Sc2TiO5 (Cmc21), (110) surface by the study of adsorption in HSE06 (starting from r²SCAN's structures) -> energy of adsorption of CO from the Heyd–Scuseria–Ernzerhof (HSE06) functional -0.33 eV
B27 HfB, (102) surface by r2SCAN -> WF 4.1 eV
rhombohedral Ba4 O6 Ru1 (R-3c), (11-20) surface by r2SCAN -> Ead (intact CH4, r2SCAN) -0.17 eV
monoclinic Ag1 Au4 Sn1 (C2), (31-1) surface, slab: large by r2SCAN -> COOH adsorption energy using the regularized-restored SCAN (r²SCAN) functional -0.49 eV, HCOO adsorption energy using the regularized-restored SCAN (r²SCAN) functional -1.09 eV, ΔEad(COOH) − ΔEad(HCOO) from DFT with r²SCAN 0.604 eV
α-BiB3O6 by r2SCAN -> magnetic moment per atom 0.0 μB/atom
monoclinic Er1 F5 Sr1 (C2/c) by HSE06 (remark: 4f levels left out) -> calculated minimum vertical gap between the valence and conduction bands 9.62 eV
tetragonal Li2 Mg1 O4 Ti1 (I-42m) by HSE06 -> calculated minimum vertical gap between the valence and conduction bands 6.82 eV, density 2.80 g/cm³, energy above the convex hull of competing phases 59 meV/atom
tetragonal Au1 Cu1 S4 Sn1 Zn1 (I-4) by r²SCAN+rVV10 -> formation energy -0.4 eV per atom
rhombohedral O3 Sc2 (R-3c) by SCAN -> density 3.94 g/cm³; vs expt.: O3 Sc2 (Ia-3): density 3.88 g/cm³
tetragonal Cd4 Ga2 Hg1 Se8 (I-4m2) by DD-RSH-CAM with spin-orbit coupling -> calculated bandgap difference (lowest direct − fundamental, DD-RSH-CAM) 0.00 eV
Cs16ClF15 (Fm-3m), (100) surface by r2SCAN (remark: perhaps lowered by a distortion) -> specific surface energy 0.2 J/m²
tetragonal Cu1 In2 Sc1 (I4/mmm) by RPA on RPBE's orbitals, for r²SCAN+rVV10's lowest face -> surface energy in the random phase approximation 1.10 J/m²
orthorhombic B1 N3 Zr4 (Cmcm) by r2SCAN -> shear modulus μ 148 GPa, Young's modulus (Y) 367 GPa
orthorhombic Ba1 Ir1 O2 (Cmcm), (110) surface by r2SCAN -> H2O adsorption energy using the regularized-restored SCAN (r²SCAN) functional -0.98 eV, NH3 adsorption energy using the regularized-restored SCAN (r²SCAN) functional -0.67 eV, ΔEad(H2O) − ΔEad(NH3) from DFT with r²SCAN -0.311 eV
BaF2 (P63/mmc), (10-10) surface by r2SCAN (remark: perhaps lowered by a distortion) -> specific surface energy 0.4 J/m²; vs expt.: BaF2 (Fm-3m): surface energy 0.28 J/m² (experimental)
Bi4Te5S (R-3m), (0001) surface by r²SCAN+rVV10 -> specific surface energy 0.1 J/m²